Calculated properties

Q: What does r2SCAN+rVV10 give for nickel platinum telluride (Ni2PtTe6) (space group #12)?
A: The density of states at the Fermi energy including spin-orbit interaction is 0.49 per eV per atom.

Q: What does r2SCAN+U give for Cs4PuCl6 (space group Cmce)?
A: The ΔE_hull is 5 meV per atom and the volumetric mass density is 3.87 g/cm3.